Calculations on a (11-20) slab of Cd2IP (space group P3m1) (film thickness 10.9 Å) with HSE06@PBE yield a computed E_gap of 1.75 eV.